Calculations on Si–N scission by OH⁻(aq) at Si(OH)₂-NH in cyclo-Si(OH)₂NH(SiH₂NH) (Si3N4 cluster model) (extra explicit waters: 3, etchant: 1 M, mechanism: associative) with ωB97M-V/SMD//B3LYP-D4 (remark: this method missed its lab check; ωB97M-V's Si-N barriers are far below those from measured etch rates) yield an activation free energy at 25 °C (largest rise from the reactants or any earlier minimum) of 41.9 kJ/mol, a log10 k (Eyring, per bond, k in s⁻¹, 25 °C, 1 M etchant) of 5.5 and a log k2 (Eyring, per bond, k2 in M⁻¹ s⁻¹, 25 °C, infinite dilution) of 5.6.

Calculations on the aqueous oxidation of the Si-B bond of Si(OH)3-BH3⁻ (a cluster model of boron-doped silicon) by peracetic acid (3 further explicit waters, etchant at 1 mol/L, one-step oxidation) with PBE0-D3(BJ)/SMD//B3LYP-D4 (remark: this method missed its lab check) yield an activation free energy at 25 °C (largest rise from the reactants or any earlier minimum) of 87.9 kJ/mol and a log10 k (Eyring, per bond, k in s⁻¹, 25 °C, 1 M etchant) of -2.6.

With ωB97M-V/C-PCM//B3LYP-D4, we obtain for the aqueous cleavage of the B-N bond of B(NH2)(OH)-NHB(NH2)2 (a cluster model of boron nitride) by F⁻ (extra explicit waters: 3, etchant: 1 M, mechanism: associative, path: alternative to the lowest found) (remark: this method missed its lab check) an activation free energy at 25 °C (largest rise from the reactants or any earlier minimum) of 107.2 kJ/mol.

Calculations on B-O bond cleavage in B(OH)F-OSi(OH)₃ (a borosilicate glass cluster model) by HF with H₃O⁺ in aqueous solution (associative alternative to the most favorable pathway found, 1 M etchant as a preformed complex, 3 added explicit waters) with r2SCAN-D4/SMD//B3LYP-D4 (remark: this method missed its lab check; rough, as a constrained structure stands in for a saddle) yield an activation free energy at 25 °C (largest rise from the reactants or any earlier minimum) of 49.2 kJ/mol.

Calculations on the aqueous cleavage of the Ge-F bond of Ge(OH)3-F by HCl (3 further explicit waters, etchant at 1 mol/L, its parts already together, associative path) with ωB97M-V/SMD//B3LYP-D4 (remark: this method missed its lab check) yield an activation free energy at 25 °C (largest rise from the reactants or any earlier minimum) of 28.6 kJ/mol and a decadic logarithm of the Eyring–Polanyi rate per bond in s⁻¹ at 25 °C with the pre-formed etchant complex at 1 mol dm⁻³ of 7.8.

With ωB97M-V/SMD//B3LYP-D4, we obtain for the aqueous cleavage of the Si-O bond of Si(OH)3-OSi(OH)3 (a cluster model of SiO2) by water (3 further explicit waters, in pure water, an alternative to the lowest path found, associative path) (remark: this method missed its lab check) an activation free energy at 25 °C (largest rise from the reactants or any earlier minimum) of 82.0 kJ/mol.

With LC-ωPBE-D3(BJ)/SMD//B3LYP-D4, we obtain for the aqueous cleavage of the Si-Cl bond of Si(OSiH3)3-Cl (a cluster model of SiO2 with leftover Cl) by water (helped by HF) (3 additional explicit H₂O, etchant at 1 mol L⁻¹, alternative pathway (direct, no adduct) rather than the lowest found) (remark: this method missed its lab check) an activation free energy at 25 °C (largest rise from the reactants or any earlier minimum) of 63.2 kJ/mol.

With ωB97M-V/SMD//B3LYP-D4, we obtain for the aqueous cleavage of the Si-N bond of Si(OPO(OH)2)(OH)2-NHSiH3 (a cluster model of nitride in phosphoric acid) by F⁻ (extra explicit waters: 3, etchant: 1 M, mechanism: associative) (remark: this method missed its lab check; ωB97M-V's Si-N barriers are far below those from measured etch rates) an activation free energy at 25 °C (largest rise from the reactants or any earlier minimum) of 37.9 kJ/mol and a log10 k (Eyring, per bond, k in s⁻¹, 25 °C, 1 M etchant) of 6.2.

Calculations on the aqueous cleavage of the Si-H bond of SiH(SiH3)2-H (a cluster model of silicon) by HF2⁻ (2 further explicit waters, etchant at 1 mol/L, associative path) with LC-ωPBE-D3(BJ)/SMD//B3LYP-D4 (remark: this method missed its lab check) yield an activation free energy at 25 °C (largest rise from the reactants or any earlier minimum) of 82.5 kJ/mol and a log10 k (Eyring, per bond, k in s⁻¹, 25 °C, 1 M etchant) of -1.7.

Calculations on the Si–O bond-breaking reaction of the OH⁻ anion with the gallium silicate cluster Si(OH)₃-OGa(OH)₂(H₂O) in water (extra explicit waters: 3, etchant: 1 M, mechanism: associative, path: alternative to the lowest found) with LC-ωPBE-D3(BJ)/SMD//B3LYP-D4 (remark: this method missed its lab check; the metal has fewer neighbors than in many solids, so may react far more easily than its film; the metal may hold too few waters; forms with a further bridge, which can be much lower, were left out) yield an activation free energy at 25 °C (largest rise from the reactants or any earlier minimum) of 100.3 kJ/mol.

With DLPNO-CCSD(T)/CBS//B3LYP-D4 plus ωB97M-V/SMD solvation, we obtain for the aqueous cleavage of the Si-H bond of Si(OH)2F-H by water (3 further explicit waters, in pure water, an alternative to the lowest path found, associative path) (remark: this method missed its lab check) an activation free energy at 25 °C (largest rise from the reactants or any earlier minimum) of 102.8 kJ/mol.

With r2SCAN-D4/SMD//B3LYP-D4, we obtain for the aqueous-phase oxidation of Si(SiH₃)₃-SiH₃ (a model cluster for silicon) by HO₂⁻ at the Si-Si bond (3 additional explicit waters, etchant concentration 1 mol L⁻¹, via a stepwise oxidation mechanism, not the lowest route located) (remark: this method missed its lab check; a structure keeps a stray imaginary mode) an activation free energy at 25 °C (largest rise from the reactants or any earlier minimum) of 35.4 kJ/mol.

With DLPNO-CCSD(T)/CBS//B3LYP-D4 plus ωB97M-V/SMD solvation, we obtain for the aqueous oxidation of the Si-Si bond of Si(OH)3-SiH3 (a cluster model of silicon) by H2O2 with F⁻ (3 additional explicit water molecules, 1 M preassociated etchant, stepwise oxidation) (remark: this method missed its lab check) an activation free energy at 25 °C (largest rise from the reactants or any earlier minimum) of 68.9 kJ/mol and a decadic logarithm of the Eyring–Polanyi rate per bond in s⁻¹ at 25 °C with the pre-formed etchant complex at 1 mol dm⁻³ of 0.7.

Calculations on aqueous-phase oxidation by the HO₂⁻ anion of the Ge–H bond in SiGe modeled as a GeH(SiH₃)(OH)–H cluster (3 more waters included explicitly, 1 mol dm⁻³ etchant, oxidation proceeds stepwise) with DLPNO-CCSD(T)/CBS//B3LYP-D4 plus ωB97M-V/SMD solvation (remark: this method missed its lab check; ωB97M-V's barriers for Ge and SiGe are far above those from measured etch rates) yield an activation free energy at 25 °C (largest rise from the reactants or any earlier minimum) of 107.1 kJ/mol and a log10 k (Eyring, per bond, k in s⁻¹, 25 °C, 1 M etchant) of -6.0.

With r2SCAN-D4/SMD//B3LYP-D4, we obtain for the aqueous cleavage of the Ga-P bond of Ga(OH)2(H2O)-PH2 (a cluster model of GaP) by water (2 further explicit waters, in pure water, hydrolysis) (remark: this method missed its lab check; the metal has fewer neighbors than in many solids, so may react far more easily than its film; the metal may hold too few waters; ωB97M-V's barriers on metals are below measured ones) an activation free energy at 25 °C (largest rise from the reactants or any earlier minimum) of 53.6 kJ/mol and a log10(k_Eyring/s⁻¹) per bond at 25 °C in pure water of 3.4.

With ωB97M-V/SMD//B3LYP-D4, we obtain for Si-Si cleavage by F⁻(aq) in SiGe modeled as the Si(GeH₃)(SiH₃)(OH)-SiH₃ cluster (extra explicit waters: 3, etchant: 1 M, mechanism: associative, path: alternative to the lowest found) (remark: this method missed its lab check) an activation free energy at 25 °C (largest rise from the reactants or any earlier minimum) of 70.1 kJ/mol.

Calculations on the aqueous cleavage of the Si-C bond of SiF3-CH3 (a cluster model of a low-k organosilicate) by acid hydrolysis with H3O⁺ (2 further explicit waters, etchant at 1 mol/L, associative path) with r2SCAN-D4/SMD//B3LYP-D4 (remark: this method missed its lab check; probably too high, as the hydronium must stay beside the bond) yield an activation free energy at 25 °C (largest rise from the reactants or any earlier minimum) of 167.8 kJ/mol and a log10 k (Eyring, per bond, k in s⁻¹, 25 °C, 1 M etchant) of -16.6.

Calculations on aqueous Si-N bond scission in Si(NH₂)₃-NHSiH₃ (a cluster representing silicon nitride) by HF in the presence of H₃O⁺ (microsolvated by 3 additional H2O, c(preassociated etchant) = 1 mol/L, associative path) with PBE0-D3(BJ)/SMD//B3LYP-D4 (remark: this method missed its lab check; probably overstates the barrier, as another protonated group would leave first; another path, with a much lower barrier, may be taken instead; ωB97M-V's Si-N barriers are far below those from measured etch rates) yield an activation free energy at 25 °C (largest rise from the reactants or any earlier minimum) of 55.8 kJ/mol and a decadic logarithm of the Eyring–Polanyi rate per bond in s⁻¹ at 25 °C with the pre-formed etchant complex at 1 mol dm⁻³ of 3.0.

With ωB97M-V/C-PCM//B3LYP-D4, we obtain for water-induced Si–Si bond scission in the SiH₂(OH)-SiH₂OH cluster model of silicon in aqueous solution (in pure water, 3 extra waters treated explicitly, associative pathway other than the most favorable one found) (remark: this method missed its lab check) an activation free energy at 25 °C (largest rise from the reactants or any earlier minimum) of 114.5 kJ/mol.

With LC-ωPBE-D3(BJ)/SMD//B3LYP-D4, we obtain for the aqueous cleavage of the Si-O bond of Si(OSiH3)2(SiH3)-OSiH3 (a cluster model of silicon's native oxide) by OH⁻ (extra explicit waters: 3, etchant: 1 M, mechanism: associative) (remark: this method missed its lab check) an activation free energy at 25 °C (largest rise from the reactants or any earlier minimum) of 51.0 kJ/mol and a log10 k (Eyring, per bond, k in s⁻¹, 25 °C, 1 M etchant) of 3.9.

With PBE0-D3(BJ)/SMD//B3LYP-D4, we obtain for the aqueous oxidation of the Si-Si bond of SiH(SiH3)F-SiH3 (a cluster model of silicon) by H2O2 (3 further explicit waters, etchant at 1 mol/L, multistep oxidation) (remark: this method missed its lab check) an activation free energy at 25 °C (largest rise from the reactants or any earlier minimum) of 63.1 kJ/mol and a log10 k (Eyring, per bond, k in s⁻¹, 25 °C, 1 M etchant) of 1.7.

With PBE0-D3(BJ)/SMD//B3LYP-D4, we obtain for aqueous-phase scission of the germanium–silicon bond in GeH₂(SiH₃)-SiH₃ (a molecular model for SiGe) by NH₃ (reactants plus 3 explicit H2O, etchant conc. 1 M, direct non-adduct route) (remark: this method missed its lab check; ωB97M-V's barriers for Ge and SiGe are far above those from measured etch rates) an activation free energy at 25 °C (largest rise from the reactants or any earlier minimum) of 168.6 kJ/mol and a log10 k (Eyring, per bond, k in s⁻¹, 25 °C, 1 M etchant) of -16.7.

Calculations on the aqueous cleavage of the Si-P bond of SiH2(OH)-PH2 (a cluster model of phosphorus-doped silicon) by OH⁻ (extra explicit waters: 3, etchant: 1 M, mechanism: associative) with LC-ωPBE-D3(BJ)/SMD//B3LYP-D4 (remark: this method missed its lab check) yield an activation free energy at 25 °C (largest rise from the reactants or any earlier minimum) of 56.9 kJ/mol and a log10 k (Eyring, per bond, k in s⁻¹, 25 °C, 1 M etchant) of 2.8.

With ωB97M-V/C-PCM//B3LYP-D4, we obtain for the aqueous cleavage of the Hf-O bond of Hf(OH)3-OY(OH)2(H2O) (a cluster model of doped or mixed HfO2) by F⁻ (microsolvated by 3 extra waters, 1 mol/L etchant, metal binds the entering ligand first) (remark: this method missed its lab check; the metal has fewer neighbors than in many solids, so may react far more easily than its film; the metal may hold too few waters; ωB97M-V's barriers on metals are below measured ones; forms with a further bridge, which can be much lower, were left out) an activation free energy at 25 °C (largest rise from the reactants or any earlier minimum) of 65.6 kJ/mol and a log10 k (Eyring, per bond, k in s⁻¹, 25 °C, 1 M etchant) of 1.3.